Calculated properties

DFT (PBEsol) gives the Bi5Se8 (0 0 1) surface [F-43m] (film thickness 6.0 Å) a surface energy σ of 0.2 J/m^2.

r2SCAN+D3(BJ)-ATM gives the Na2CdTiO4 (1 0 0) surface [I-4] (film thickness 10.2 Å) a surface energy σ of 1.1 J/m^2.

r2SCAN meta-GGA predicts that the (100) surface of RbAuSe [Cmcm] (10.1 Å film) has a surface energy σ of 0.2 J/m^2.

PBEsol+SOC gives the BeOsSi (1 1 0) surface [I4mm] (film thickness 10.5 Å) (remark: doubtful: it includes the strain energy of another functional's geometry) a surface energy σ of 2.4 J/m^2.

DFT (PBEsol) gives the V3CrMn (0 0 1) surface [Cmcm] (film thickness 6.1 Å) a surface energy σ of 3.3 J/m^2.

PET-OMat-S (machine-learned potential) predicts that the Pd3Ni (1 0 0) surface [I4/mmm] (film thickness 5.7 Å) has a surface energy σ of 1.6 J/m^2.

r2SCAN meta-GGA predicts that the CdSiN2 (1 1 0) surface [I-42d] (film thickness 10.1 Å) has a surface energy σ of 2.0 J/m^2.

MS1 predicts that the dinickel silicide (1 0 0) surface [P4/nmm] (film thickness 8.5 Å) (remark: doubtful: it includes the strain energy of another functional's geometry) has a surface energy σ of 2.1 J/m^2.

HSE06 hybrid DFT predicts that the (010) surface of Sc5ZrSb6 [C2/m] (6.1 Å film) (remark: doubtful: it includes the strain energy of another functional's geometry) has a surface energy σ of 1.2 J/m^2.

DFT (PBEsol) predicts that the (110) surface of Mg3Au4Zn [P4/mmm] (9.2 Å film) has a surface energy σ of 0.9 J/m^2.

HSE06 hybrid DFT gives the MgCd2Se3 (0 1 0) surface [Imm2] (film thickness 6.4 Å) a surface energy σ of 0.4 J/m^2.

DFT (PBEsol) predicts that the Ta4W5 (10-10) surface [P-3m1] (film thickness 3.9 Å) has a surface energy σ of 3.5 J/m^2.

BEEF-vdW gives the FeCo4Ni8 (1 0 0) surface [C2/m] (film thickness 11.7 Å) (remark: doubtful: it includes the strain energy of another functional's geometry) a surface energy σ of 2.5 J/m^2.

HSE06 hybrid DFT gives the CaAu2GaGe (1 0 0) surface [P4/nmm] (film thickness 4.3 Å) (remark: doubtful: it includes the strain energy of another functional's geometry) a surface energy σ of 0.7 J/m^2.

r2SCAN meta-GGA gives the (110) surface of Ta2Ni3 [P4/nmm] (8.9 Å film) a surface energy σ of 2.4 J/m^2.

r2SCAN+SOC predicts that the LaRhSiN (1 0 0) surface [P4/nmm] (film thickness 4.0 Å) has a surface energy σ of 1.5 J/m^2.

r2SCAN+D3(BJ) predicts that the Ca2MgO3 (11-20) surface [P-3m1] (film thickness 8.1 Å) has a surface energy σ of 1.9 J/m^2.

BEEF-vdW gives the Fe4ZnGa (1 1 0) surface [C2/m] (film thickness 10.5 Å) (remark: doubtful: it includes the strain energy of another functional's geometry) a surface energy σ of 2.3 J/m^2.

HSE06 hybrid DFT predicts that the NiAuAgIn2 (11-20) surface [P3m1] (film thickness 8.8 Å) (remark: doubtful: it includes the strain energy of another functional's geometry) has a surface energy σ of 0.8 J/m^2.

DFT (PBEsol) gives the (110) surface of Pt3Ni [Pmmm] (4.4 Å film) a surface energy σ of 1.9 J/m^2.

DFT-LDA predicts that the TiAuAl (11-20) surface [P-6m2] (film thickness 10.9 Å) (remark: doubtful: it includes the strain energy of another functional's geometry) has a surface energy σ of 2.0 J/m^2.

mBEEF predicts that the Mg8La (1 1 0) surface [I4/mmm] (film thickness 13.6 Å) (remark: doubtful: it includes the strain energy of another functional's geometry) has a surface energy σ of 0.8 J/m^2.

DFT (PBEsol) gives the (100) surface of CaMn2NP [Cmcm] (3.6 Å film) a surface energy σ of 1.9 J/m^2.

r2SCAN+rVV10 gives the LaNiBi (1 1 0) surface [F-43m] (film thickness 11.7 Å) a surface energy σ of 1.1 J/m^2.